DFT results

r²SCAN run on Pt6CuSn (No. 123) finished: states at the Fermi level = 0.98 per eV per atom
r²SCAN run on PbPdF4 (No. 140) finished: hole mass (in the ab plane) = 4.8 m_e, hole mass (along c) = 4.0 m_e
r²SCAN run on Sc4Ag3In (No. 166) finished: unscreened plasma energy of free electrons = 4.45 eV, least unscreened plasma energy over polarisations = 4.32 eV, sunlight absorbed by an opaque piece = 48 %, daylight through a 10 nm film = 36 %, mean interband ε2 from 800 to 2500 nm = 12
r2SCAN+U run on La2Cu2O5 (P42/m) finished: energy above hull = 24 meV/atom, density = 6.57 g/cm³
r²SCAN run on MgHfIrGa (F-43m) finished: bulk modulus = 144 GPa
r2SCAN+rVV10 shifted to the HSE06 gap run on C7H6FNO4 (No. 15) finished: onset of direct absorption at 1 per μm = 4.91 eV, theoretical onset above band gap = 0.10 eV, onset of direct absorption at 10 per μm = 5.50 eV, direct absorption at 589 nm = 0.00 per μm, efficiency of an ideal solar cell 0.5 μm thick by direct absorption = 0.0 %
r²SCAN run on FeNi (No. 187) finished: states at the Fermi level per eV per atom of its element (Fe 3d) = 0.49, states at the Fermi level per eV per atom of its element (Ni 3d) = 0.54
r²SCAN run on InNbO4 (No. 65) finished: theoretical band gap = 2.53 eV
r2SCAN+U+rVV10 run on Cs2WOCl5 (No. 107) finished: electron mass (in the ab plane) = 9.0 m_e, electron mass (along c) = 4.1 m_e
r²SCAN run on Sr3Mg2Au4 (No. 12) finished: absorption of a small sphere in water (400 to 700 nm) = 38 μm²/μm³, absorption of a small sphere in water (700 to 1350 nm) = 5.9 μm²/μm³
r²SCAN run on Mg3RhIr2Sn3 (No. 189) finished: absorption of a small sphere in water (400 to 700 nm) = 21 μm²/μm³, absorption of a small sphere in water (700 to 1350 nm) = 5.5 μm²/μm³
r²SCAN run on RbKCO3 (C2/c) finished: volume = 16.4 Å³ per atom
r²SCAN run on HoCo5P3 (No. 62) finished: nearest neighbours (Co–P) = 2.13 Å, nearest neighbours (Ho–P) = 2.77 Å
r²SCAN run on AlTa2O6 (P42/mnm) finished: electron density of states mass = 5.5 m_e, effective density of conduction states at 300 K = 3.2e+20 per cm³, distance to the next conduction band of its spin = 0.12 eV, hole mass = 2.3 m_e, hole density of states mass = 6.5 m_e, effective density of valence states at 300 K = 4.2e+20 per cm³
r²SCAN run on Na4TlF5 (No. 12) finished: field gradient Vzz (Tl) = -7.37 ×10²¹ V/m², field gradient's asymmetry (Tl) = 0.28
r²SCAN run on ordered SrIn0.8Al0.2 (No. 123) finished: nearest neighbours (Sr–Al) = 3.45 Å, nearest neighbours (Sr–In) = 3.50 Å